Calculated properties

monoclinic C14H8S6 (space group P21/c), pressure: 3 GPa by r2SCAN+D3(BJ) -> hole mass (harmonic mean over directions) 1.746 m_e
orthorhombic ordered Ba0.5Sr0.5ZrO3 (space group Imm2), uniaxial ε_[100] = +2%, ε_⊥ = 0 by r2SCAN (remark: doubtful) -> hole mass (harmonic mean over directions) 2.398 m_e
orthorhombic CsMg3ZnPAs2 (space group Pmm2), (010) biaxial strain, ε = -1.5% by r2SCAN -> hole mass (harmonic mean over directions) 0.443 m_e, median energy of the optical transitions 4.455 eV, energy relative to the unstrained cell 3.105 meV/atom, mean in-plane stress, positive in tension -1.284 GPa
ZnAl2O4 spinel (space group Fd-3m), +3% shear strain between [001] and [110] by GLLB-SC (remark: doubtful) -> hole mass (harmonic mean over directions) 1.033 m_e
trigonal ZnO (space group P3m1), uniaxial strain ε = +2.4% along [11-20] by vdW-DF3-opt1 -> hole mass (harmonic mean over directions) 0.369 m_e [experiment: unstrained ZnO (wurtzite, P63mc): hole mass 0.59 m_e (single value)]
monoclinic RhTeBr (space group C2/m) by r2SCAN+D3(BJ) -> hole mass (harmonic mean over directions) 0.973 m_e
In4SiO8 (space group C2/m), at 8 GPa by r2SCAN (remark: doubtful) -> hole mass (harmonic mean over directions) 3.737 m_e
monoclinic Ag3P11 (space group Cm), pressure: 3 GPa by vdW-DF3-opt1 -> hole mass (harmonic mean over directions) 0.341 m_e
Sr2ScTaO6 (space group P4/mmm) by PBEsol (remark: doubtful) -> hole mass (harmonic mean over directions) 1.520 m_e
monoclinic K4NiPdS4 (space group C2/m) by r2SCAN (remark: doubtful) -> hole mass (harmonic mean over directions) 2.838 m_e
monoclinic ordered LaTa0.5Nb0.5O4 (space group C2), (100) biaxial strain, ε = +1.6% by r2SCAN (remark: doubtful) -> hole mass (harmonic mean over directions) 1.791 m_e
Cd3ZnTe2Se2 (space group Pm), P1 order with 58% unlike pairs by r2SCAN -> hole mass (harmonic mean over directions) 0.234 m_e